r²SCAN+rVV10 gives Nb2Mo3O14 (Imm2, no. 44) a calculated band gap E_g of 1.58 eV. DFT-r2SCAN gives GdPaZr6O16 (I-4m2, no. 119) a volume per atom of 11.8 Å³ per atom.